At the DFT-r2SCAN level, Sc3RhGa5 in P-62m, No. 189 shows a second-order elastic constant C11 of 185 GPa, a second-order elastic constant C12 of 57.8 GPa, a second-order elastic constant C13 of 74.8 GPa, a second-order elastic constant C33 of 188 GPa and a second-order elastic constant C44 of 85.2 GPa.